Within GGA-PBEsol, Au4AsP5 [Cm] is found to have an energy of mixing from Au2P3 and Au2As3 in the C2/m structure of -13.85 meV/atom.